{"compound": "orthorhombic B5 Ba3 O14 P1 Zn1", "space_group": "Pmn2_1", "method": "DFT (r2SCAN)", "remark": "without LO-TO splitting", "highest optical phonon frequency at Γ [cm^-1]": 1439}
{"compound": "tetragonal La1 Nb4 O6", "space_group": "P4/mmm", "method": "DFT (r2SCAN)", "remark": "has imaginary modes; without LO-TO splitting", "highest optical phonon frequency at Γ [cm^-1]": 674}